Relaxed structures from a DFT study of Ga on Al's site next to Li on Al's site in AlN (P63mc)

They can include metastable forms, forms that only their symmetry keeps from distorting, and reference structures, such as a clean host or a free molecule. Many lattices were held, and may come from another functional. Learned potentials proposed many of the starting structures, and made any amorphous part.

A supercell with the defect (78 Al, 1 Ga, 1 Li and 80 N atoms, charge +1, net moment 3 μB), relaxed in HSE06:
160
Lattice="-12.4285 0 0 6.2142 -5.3817 9.9579 -1.5536 13.4542 0" pbc="T T T"
Al -12.421 1.799 0.015
Al -9.323 1.799 0.011
Al -10.873 4.483 0
Al -7.772 4.489 0.01
Al -4.662 4.493 0.021
Al -1.546 4.488 0.011
Al -12.426 7.174 0
Al -6.216 7.176 0.002
Al -10.874 9.867 0.003
Al -7.766 9.862 0.005
Al -4.663 9.861 0.007
Al -1.554 9.866 0
Al -12.428 12.561 0
Al -9.322 12.558 0.014
Al -3.103 12.555 0.019
N -10.876 -0.892 1.896
N -7.764 -0.895 1.904
N -4.661 -0.901 1.897
N -1.555 -0.896 1.909
N -9.321 1.794 1.906
N -6.215 1.796 1.897
N -3.105 1.795 1.898
N 0.002 1.795 1.908
N -10.873 4.479 1.899
N -7.768 4.484 1.905
N -4.662 4.487 1.911
N -1.552 4.481 1.904
N -9.318 7.17 1.894
N -6.215 7.175 1.902
N -3.111 7.173 1.897
N 0 7.17 1.907
N -10.875 9.867 1.911
N -7.765 9.867 1.9
N -4.664 9.867 1.901
N -1.557 9.868 1.906
Al -10.874 0.902 2.494
Al -7.764 0.902 2.491
Al -4.66 0.898 2.477
Al -1.555 0.902 2.49
Al -9.319 3.587 2.493
Al -6.215 3.587 2.492
Al -3.108 3.585 2.49
Al 0.002 3.588 2.493
Al -10.866 6.271 2.473
Al -7.765 6.276 2.491
Al -4.664 6.279 2.494
Al -1.563 6.272 2.476
Al -9.312 8.963 2.472
Al -6.215 8.968 2.49
Al -3.117 8.965 2.475
Al -0.004 8.967 2.464
Al -10.875 11.673 2.475
Al -7.766 11.661 2.489
Al -4.664 11.661 2.49
Al -1.553 11.67 2.479
N -6.216 -1.795 4.393
N -3.107 -1.794 4.392
N 0.002 -1.783 4.381
N -9.324 -1.742 4.373
N -7.764 0.905 4.391
N -4.661 0.896 4.385
N -1.554 0.902 4.391
N 1.552 0.907 4.394
N -9.319 3.589 4.393
N -6.212 3.587 4.392
N -3.11 3.585 4.391
N 0 3.593 4.394
N -7.763 6.273 4.393
N -4.662 6.278 4.394
N -1.568 6.27 4.378
N 1.563 6.275 4.378
N -9.281 8.941 4.371
N -0.041 8.946 4.393
N -6.211 8.967 4.39
N -3.12 8.963 4.377
Al -0.006 7.148 4.9
Al -1.579 9.876 4.904
Ga 1.557 9.87 4.93
Al -7.759 -0.883 4.977
Al -4.661 -0.894 4.977
Al -1.558 -0.89 4.972
Al 1.547 -0.879 4.978
Al -9.318 1.796 4.978
Al -6.209 1.795 4.977
Al -3.112 1.792 4.975
Al -0.003 1.799 4.978
Al -7.763 4.479 4.979
Al -4.662 4.482 4.978
Al -1.56 4.476 4.973
Al 1.557 4.479 4.974
Al -9.311 7.161 4.976
Al -6.214 7.174 4.978
Al -3.114 7.172 4.973
Al -7.756 9.868 4.975
Al -4.666 9.868 4.971
N -0.189 -3.476 6.813
N 0.001 6.951 6.81
N -6.203 -3.586 6.877
N -3.115 -3.585 6.874
N 3.291 -3.48 6.881
N -7.76 -0.885 6.879
N -4.661 -0.898 6.879
N -1.56 -0.886 6.874
N 1.554 -0.887 6.882
N -6.209 1.795 6.881
N -3.111 1.792 6.878
N -0.002 1.797 6.879
N 3.111 1.793 6.881
N -7.764 4.481 6.883
N -4.661 4.483 6.882
N -1.561 4.472 6.877
N 1.56 4.473 6.878
N -9.313 7.171 6.882
N -6.213 7.176 6.882
N -3.113 7.173 6.88
Li -0.006 8.965 7.39
Al -6.211 -1.79 7.473
Al -3.109 -1.789 7.471
Al -0.002 -1.721 7.504
Al 3.111 -1.712 7.516
Al -7.759 0.911 7.473
Al -4.661 0.894 7.47
Al -1.558 0.911 7.47
Al 1.552 0.916 7.472
Al -6.211 3.585 7.472
Al -3.118 3.577 7.472
Al -0.001 3.586 7.471
Al 3.118 3.58 7.473
Al -1.614 6.239 7.502
Al 1.614 6.241 7.504
Al -7.754 6.268 7.473
Al -4.671 6.269 7.472
Al -3.166 8.938 7.504
Al 3.175 8.933 7.518
Al -6.212 8.965 7.475
N -4.658 -4.481 9.371
N -1.558 -4.486 9.378
N 1.556 -4.481 9.403
N 4.673 -4.489 9.389
N -6.214 -1.794 9.371
N -3.104 -1.793 9.369
N 0.001 -1.783 9.379
N 3.107 -1.779 9.389
N -4.66 0.896 9.371
N -1.553 0.898 9.368
N 1.552 0.9 9.37
N 4.663 0.899 9.373
N -6.213 3.589 9.377
N -3.108 3.589 9.372
N 0 3.59 9.368
N 3.107 3.589 9.372
N -7.767 6.279 9.373
N -4.659 6.28 9.373
N -1.558 6.277 9.376
N 1.56 6.277 9.378
Al 0.007 -3.587 9.949
Al 3.105 -3.587 9.949
Al 0.001 7.182 9.949
Al -3.106 1.791 9.954
Al 3.106 1.793 9.957

A supercell with the defect (78 Al, 1 Ga, 1 Li and 80 N atoms, charge +1, net moment 1 μB), relaxed in HSE06:
160
Lattice="-12.4285 0 0 6.2142 -5.3817 9.9579 -1.5536 13.4542 0" pbc="T T T"
Al -10.873 4.488 -0.001
Al -9.318 7.171 0
Al -7.768 9.865 -0.001
N -1.76 -0.774 1.82
N -1.553 9.637 1.827
N -7.757 -0.894 1.897
N -4.669 -0.893 1.894
N -10.683 -0.784 1.894
N -9.314 1.806 1.9
N -6.215 1.794 1.9
N -3.115 1.806 1.894
N 0 1.803 1.902
N -10.872 4.484 1.903
N -7.764 4.487 1.902
N -4.665 4.484 1.899
N -1.556 4.488 1.9
N -9.319 7.173 1.904
N -6.215 7.175 1.903
N -3.114 7.164 1.898
N 0.006 7.164 1.898
N -10.868 9.863 1.903
N -7.767 9.868 1.903
N -4.666 9.865 1.9
Li -1.573 11.667 2.44
Al -7.764 0.901 2.494
Al -4.664 0.903 2.492
Al -10.871 0.983 2.54
Al -1.558 0.977 2.528
Al -9.313 3.603 2.494
Al -6.216 3.586 2.49
Al -3.113 3.603 2.491
Al -0.002 3.608 2.493
Al -10.865 6.271 2.494
Al -7.766 6.277 2.493
Al -4.672 6.269 2.493
Al -1.555 6.278 2.492
Al -3.169 8.93 2.526
Al 0.061 8.932 2.527
Al -9.309 8.96 2.495
Al -6.225 8.961 2.494
Al -10.805 11.624 2.54
Al -4.725 11.627 2.528
Al -7.766 11.657 2.496
N -9.311 -1.797 4.41
N -6.212 -1.789 4.391
N -3.11 -1.794 4.399
N 0.003 -1.792 4.41
N -7.768 0.897 4.391
N -4.659 0.898 4.389
N -1.553 0.906 4.4
N 1.552 0.91 4.41
N -9.32 3.589 4.394
N -6.215 3.587 4.392
N -3.107 3.588 4.388
N -0.002 3.59 4.39
N -7.768 6.28 4.398
N -4.662 6.28 4.393
N -1.555 6.28 4.389
N 1.552 6.28 4.393
N -9.322 8.971 4.394
N -6.213 8.972 4.394
N -3.112 8.969 4.398
N 0.005 8.969 4.4
Al -7.762 -0.891 4.994
Al -4.662 -0.891 4.991
Al -1.536 -0.903 4.971
Al 1.54 -0.903 4.972
Al -9.315 1.796 4.99
Al -6.213 1.792 4.978
Al -3.112 1.797 4.989
Al -0.002 1.801 5.001
Al -7.767 4.483 4.978
Al -4.66 4.482 4.975
Al -1.556 4.486 4.981
Al 1.551 4.483 4.977
Al -9.323 7.176 4.979
Al -6.214 7.177 4.981
Al -3.105 7.173 4.984
Al -0.004 7.172 4.985
Al -7.768 9.871 4.978
Al -4.661 9.868 4.993
Al -1.553 9.886 4.972
Al 1.555 9.865 4.997
N -6.216 -3.581 6.873
N -3.104 -3.584 6.883
N -0.001 -3.593 6.88
N 3.104 -3.586 6.887
N -7.766 -0.895 6.888
N -4.661 -0.896 6.885
N -1.556 -0.893 6.878
N 1.557 -0.894 6.88
N -6.213 1.789 6.878
N -3.108 1.794 6.883
N -0.002 1.796 6.89
N 3.108 1.791 6.883
N -7.769 4.481 6.886
N -4.658 4.48 6.872
N -1.555 4.485 6.88
N 1.548 4.482 6.875
N -9.326 7.178 6.886
N -6.216 7.177 6.89
N -3.106 7.177 6.878
N -0.005 7.176 6.879
Al -7.773 6.277 7.443
Al -4.652 6.272 7.449
Al -6.214 -1.788 7.473
Al -3.104 -1.788 7.47
Al 0 -1.793 7.455
Al 3.104 -1.787 7.469
Al -7.767 0.898 7.472
Al -4.659 0.897 7.471
Al -1.555 0.896 7.472
Al 1.552 0.894 7.469
Al -6.206 3.581 7.451
Al -3.105 3.586 7.469
Al -0.005 3.588 7.472
Al 3.097 3.581 7.454
Al -1.556 6.278 7.468
Al 1.541 6.274 7.45
Al -6.215 8.984 7.452
Al -3.105 8.971 7.468
Al -0.005 8.971 7.468
Al 3.106 8.982 7.454
N -4.622 6.251 9.349
N -1.557 -4.486 9.372
N 1.553 -4.484 9.371
N 4.661 -4.47 9.355
N -4.665 -4.432 9.35
N -6.217 -1.783 9.373
N -3.105 -1.785 9.371
N -0.001 -1.794 9.364
N 3.106 -1.788 9.37
N -4.659 0.899 9.372
N -1.553 0.897 9.372
N 1.55 0.896 9.37
N 4.66 0.903 9.373
N -6.206 3.584 9.356
N -3.103 3.582 9.372
N -0.003 3.588 9.373
N 3.091 3.58 9.356
N -7.812 6.256 9.375
N -1.552 6.277 9.368
N 1.537 6.272 9.352
Al 3.101 -3.579 9.949
Al 4.654 4.457 9.876
Ga -6.211 7.18 9.903
Al -0.007 7.178 9.948
Al 3.076 7.189 9.871
Al -6.222 -3.569 9.955
Al -3.099 -3.573 9.955
Al -0.001 -3.584 9.955
Al -1.549 -0.895 9.956
Al 1.548 -0.898 9.953
Al 4.657 -0.891 9.956
Al -6.212 1.789 9.953
Al -0.002 1.792 9.957
Al 3.1 1.787 9.952
Al -4.652 4.471 9.954
Al 1.545 4.482 9.95
Al -3.096 7.177 9.953
